First-principles data

Compound  Symmetry  System  Theory  Remark  Result
ilmenite-type lithium metaniobate  -  +2.4% biaxial strain in the (10-10) plane  DFT (PBEsol)  -  elastic strain energy 4.892 meV per atom; direction-averaged in-plane stress σ_ip (positive for tension) 3.185 GPa
HfGe2TiO8  Pmm2  +3% uniaxial strain along [010]  PET-OMat-S+D3(BJ) (machine-learned potential)  -  elastic strain energy 5.150 meV per atom; applied uniaxial stress (σ > 0 for tension) 4.963 GPa
anatase TiO2  I41/amd  +1.6% biaxial strain in the (100) plane  CHGNet 0.3.0 (machine-learned potential)  -  elastic strain energy 3.239 meV per atom; direction-averaged in-plane stress σ_ip (positive for tension) 2.857 GPa
CdMgSSe  P3m1, trigonal  +0.5% biaxial strain in the (11-20) plane  MACE-MPA-0 (machine-learned potential)  -  elastic strain energy 0.280 meV per atom; direction-averaged in-plane stress σ_ip (positive for tension) 0.339 GPa
Cd7S3Se2Te2  Imm2, orthorhombic  -1% biaxial strain in the (010) plane  Stillinger-Weber (force field)  -  elastic strain energy 1.832 meV per atom; direction-averaged in-plane stress σ_ip (positive for tension) -1.056 GPa
ZrTi3O8  P-4m2, tetragonal  -1.5% uniaxial strain along [001]  PET-MAD-S 1.6 (machine-learned potential)  -  elastic strain energy 1.043 meV per atom; applied uniaxial stress (σ > 0 for tension) -1.876 GPa
SiGe  Pmma, orthorhombic  -2.4% biaxial strain in the (100) plane  Tersoff (force field)  -  elastic strain energy 14.95 meV per atom; direction-averaged in-plane stress σ_ip (positive for tension) -4.851 GPa
Ba3ZrTi2O9  P4/mmm  +1% biaxial strain in the (001) plane, other dimensions held  PET-MAD-S 1.6 (machine-learned potential)  -  elastic strain energy 3.239 meV per atom; direction-averaged in-plane stress σ_ip (positive for tension) 3.752 GPa
HfNbSe4  -  two-dimensional structure, +1% uniaxial strain in its plane, at right angles to a shortest lattice vector, other dimensions held  DFT (PBEsol)  -  elastic strain energy 0.615 meV per atom; uniaxial stress as force per unit width (positive for tension) 0.695 N/m
Ga2PSb  R3m  -1.2% biaxial strain in the (11-20) plane  DFT (PBE)  -  elastic strain energy 3.042 meV per atom; direction-averaged in-plane stress σ_ip (positive for tension) -1.532 GPa
silicon(IV) oxide  P6_222, hexagonal  -2% biaxial strain in the (10-10) plane  non-SCC DFTB (tight binding)  -  elastic strain energy 7.086 meV per atom; direction-averaged in-plane stress σ_ip (positive for tension) -4.374 GPa
BeMg3Hg3S7  R3m, rhombohedral  +0.5% biaxial strain in the (0001) plane  PET-OMAD-S (machine-learned potential)  -  elastic strain energy 0.297 meV per atom; direction-averaged in-plane stress σ_ip (positive for tension) 0.423 GPa
WTeO6  R-3, rhombohedral  +1% biaxial strain in the (0001) plane  PET-OMat-S (machine-learned potential)  -  elastic strain energy 0.908 meV per atom; direction-averaged in-plane stress σ_ip (positive for tension) 1.150 GPa
Na6S5O  P31m, trigonal  -1% biaxial strain in the (0001) plane  BLYP  -  elastic strain energy 0.910 meV per atom; direction-averaged in-plane stress σ_ip (positive for tension) -0.615 GPa
In4AlP2Sb3  Imm2, orthorhombic  +1% biaxial strain in the (001) plane  DFT (r2SCAN)  -  elastic strain energy 1.434 meV per atom; direction-averaged in-plane stress σ_ip (positive for tension) 0.760 GPa
Cd3Zn2S3Se2  R3m  -4.5% uniaxial strain along [1-100], other dimensions held  PET-OMAD-S (machine-learned potential)  -  elastic strain energy 14.36 meV per atom; applied uniaxial stress (σ > 0 for tension) -4.349 GPa
Ti2GaAl  P4/mmm  +4.5% uniaxial strain along [110]  MACE-MPA-0 (machine-learned potential)  -  elastic strain energy 11.45 meV per atom; applied uniaxial stress (σ > 0 for tension) 5.189 GPa
Zn2Hg2S3Se  Pmm2, orthorhombic  +0.8% uniaxial strain along [100]  SevenNet-l3i5+D3(BJ) (machine-learned potential)  -  elastic strain energy 0.238 meV per atom; applied uniaxial stress (σ > 0 for tension) 0.396 GPa
GaAlP2  R3m  +2.4% biaxial strain in the (0001) plane  DFT-LDA  -  elastic strain energy 13.75 meV per atom; direction-averaged in-plane stress σ_ip (positive for tension) 4.457 GPa
Bi2Te2Se  -  two-dimensional structure, +1.6% biaxial strain in its plane  MACE-MPA-0 (machine-learned potential)  -  elastic strain energy 3.537 meV per atom; mean normal membrane stress (tension positive) 1.043 N/m
BiSb3Te6  Cm, monoclinic  +1% biaxial strain in the (001) plane  PBE+D3(BJ)  -  elastic strain energy 0.916 meV per atom; direction-averaged in-plane stress σ_ip (positive for tension) 0.444 GPa
NaGe5  P-42_1m, tetragonal  -2% uniaxial strain along [110]  DFT (r2SCAN)  doubtful  elastic strain energy 4.088 meV per atom
Ru2Rh  Cmcm, orthorhombic  -0.8% uniaxial strain along [100]  PET-OMat-S (machine-learned potential)  -  elastic strain energy 1.155 meV per atom; applied uniaxial stress (σ > 0 for tension) -3.393 GPa
willemite-II Si3N4  I-43d  +1% biaxial strain in the (001) plane  DFT (PBE)  -  elastic strain energy 2.160 meV per atom; direction-averaged in-plane stress σ_ip (positive for tension) 3.669 GPa
ZrCl4  P2/c  +2.4% uniaxial strain along [100], other dimensions held  PBE+D3(BJ)  -  elastic strain energy 0.418 meV per atom; applied uniaxial stress (σ > 0 for tension) 0.370 GPa
epsilon-silver vanadium oxide  C2/m, monoclinic  +3% uniaxial strain along [001], other dimensions held  MACE-MPA-0 (machine-learned potential)  -  elastic strain energy 3.187 meV per atom; applied uniaxial stress (σ > 0 for tension) 2.587 GPa
Y6ScAlN8  C2/m, monoclinic  -1% biaxial strain in the (001) plane  DFT (PBEsol)  -  elastic strain energy 3.321 meV per atom; direction-averaged in-plane stress σ_ip (positive for tension) -4.004 GPa
Hf2Ta3NbC6  Pm, monoclinic  -2% biaxial strain in the (001) plane  MACE-MPA-0 (machine-learned potential)  -  elastic strain energy 19.86 meV per atom; direction-averaged in-plane stress σ_ip (positive for tension) -14.15 GPa
Co2Ni3Si10  R-3m, rhombohedral  +0.8% biaxial strain in the (0001) plane  SevenNet-l3i5 (machine-learned potential)  -  elastic strain energy 0.966 meV per atom; direction-averaged in-plane stress σ_ip (positive for tension) 1.491 GPa
15R-zinc monosulfide  R3m, rhombohedral  -0.5% uniaxial strain along [1-100]  Stillinger-Weber (force field)  -  elastic strain energy 0.099 meV per atom; applied uniaxial stress (σ > 0 for tension) -0.323 GPa
NbTi3O8  P2/m, monoclinic  +4.5% shear strain between [010] and [001]  PET-OMAD-S (machine-learned potential)  -  elastic strain energy 7.121 meV per atom; shear stress 4.738 GPa
Ba2ZnBi2  Ibam  +1.5% biaxial strain in the (010) plane  DFT (PBE)  -  elastic strain energy 3.282 meV per atom; direction-averaged in-plane stress σ_ip (positive for tension) 0.892 GPa